DFT results

At the DFT-r2SCAN level, HfC (Fm-3m) (in shear on (001) along [110], other stresses relaxed) shows a distance between the Hf-C neighbours that the load stretches most (at 17.5% shear strain) of 2.378 Å, a distance between the Hf-C neighbours that the load stretches most (at 21% shear strain) of 2.407 Å, a distance between the Hf-C neighbours that the load stretches most (at 24.5% shear strain) of 2.445 Å, a distance between the Hf-C neighbours that the load stretches most (at 28% shear strain) of 2.490 Å and a distance between the Hf-C neighbours that the load stretches most (at 31.5% shear strain) of 2.539 Å.